1. KEuHgBi (F-43m): r2SCAN+rVV10 volume 32.1 A^3/atom
2. Ni8Rh2Sn (C2/m): r2SCAN volume 12.0 A^3/atom
3. C14H11BrClNO (P-1): r2SCAN+rVV10 volume 10.9 A^3/atom
4. Ni8ZnP2 (P-1): r2SCAN volume 10.9 A^3/atom